V4GeC2 (R-3m, no. 166) was studied in r²SCAN, where its DOS at EF equals 0.63 per eV per atom.